DFT results

| formula | symmetry | theory | result |
|---|---|---|---|
| Zr4O5N2 | I4cm | the study of doping limits (r²SCAN, against HSE06's band edges) | n-type Fermi-level pinning position below the conduction band edge 0.95 eV; p-type pinning level E_pin − E_VBM 2.33 eV |
| Al₂GeTe | I4̄2d | the study of doping limits (r²SCAN, against HSE06's band edges) | n-type Fermi-level pinning position below the conduction band edge 0.28 eV; p-type pinning level E_pin − E_VBM 0.21 eV |
| Mg₂In₂Se₄S | P3̄m1 | the study of doping limits (r²SCAN+rVV10, against HSE06's band edges) | n-type Fermi-level pinning position below the conduction band edge -0.02 eV; p-type pinning level E_pin − E_VBM 0.84 eV; max(n-type doping limit below CBM, p-type doping limit above VBM) 0.84 eV |
| RbLaI₄ | C2/c | the study of doping limits (r²SCAN+rVV10, against HSE06's band edges) | n-type Fermi-level pinning position below the conduction band edge 0.23 eV |
| MgCd₂Te₃ | Cc | the study of doping limits (r²SCAN+rVV10, against HSE06's band edges) | n-type Fermi-level pinning position below the conduction band edge 0.00 eV; p-type pinning level E_pin − E_VBM 0.06 eV |
| Cu₂BeGeTe₄ | I4̄ | the study of doping limits (r²SCAN, against HSE06's band edges) | n-type Fermi-level pinning position below the conduction band edge 0.20 eV; p-type pinning level E_pin − E_VBM -0.15 eV |
| Li2CdZnP2 | R3m | the study of doping limits (r²SCAN, against HSE06's band edges) | n-type Fermi-level pinning position below the conduction band edge 0.86 eV; p-type pinning level E_pin − E_VBM -0.16 eV; lesser of the p-type doping limit above EV and the n-type doping limit below EC -0.16 eV |
| tetragonal lithium indate | - | the study of doping limits (r²SCAN, against HSE06's band edges) | n-type Fermi-level pinning position below the conduction band edge -0.03 eV; p-type pinning level E_pin − E_VBM 1.29 eV; lesser of the p-type doping limit above EV and the n-type doping limit below EC -0.03 eV |
| AuIn₃O₆ | P1̄ | the study of doping limits (r²SCAN, against HSE06's band edges) | n-type Fermi-level pinning position below the conduction band edge -0.05 eV; p-type pinning level E_pin − E_VBM 0.68 eV |
| Sm2O3 | C2/m | the study of doping limits (r²SCAN, against HSE06's band edges) | n-type Fermi-level pinning position below the conduction band edge -0.05 eV; p-type pinning level E_pin − E_VBM 0.98 eV |
| Zn₂PN₃ | Cmc2₁ | the study of doping limits (r²SCAN+rVV10, against HSE06's band edges) | n-type Fermi-level pinning position below the conduction band edge 0.73 eV; p-type pinning level E_pin − E_VBM 0.49 eV; max(n-type doping limit below CBM, p-type doping limit above VBM) 0.73 eV |
| AgHg₂InS₄ | Cm | the study of doping limits (r²SCAN+rVV10, against HSE06's band edges) | n-type Fermi-level pinning position below the conduction band edge -0.121 eV; p-type pinning level E_pin − E_VBM 0.51 eV |
| wurtz-kesterite Li₂ZnSnS₄ | - | the study of doping limits (r²SCAN+rVV10, against HSE06's band edges) | n-type Fermi-level pinning position below the conduction band edge 1.04 eV; p-type pinning level E_pin − E_VBM 0.96 eV; max(n-type doping limit below CBM, p-type doping limit above VBM) 1.04 eV |
| LaAuO₂ | P6₃/mmc | the study of doping limits (r²SCAN, against HSE06's band edges) | n-type Fermi-level pinning position below the conduction band edge 1.27 eV; p-type pinning level E_pin − E_VBM 0.41 eV; lesser of the p-type doping limit above EV and the n-type doping limit below EC 0.41 eV |
| SrPbCl2F2 | P4mm | the study of doping limits (r²SCAN, against HSE06's band edges) | n-type Fermi-level pinning position below the conduction band edge 1.24 eV; p-type pinning level E_pin − E_VBM 0.37 eV; max(n-type doping limit below CBM, p-type doping limit above VBM) 1.24 eV |
| corundum-type diindium trioxide | R3̄c | the study of doping limits (r²SCAN, against HSE06's band edges) | n-type Fermi-level pinning position below the conduction band edge -2.12 eV; p-type pinning level E_pin − E_VBM 0.94 eV; lesser of the p-type doping limit above EV and the n-type doping limit below EC -2.12 eV |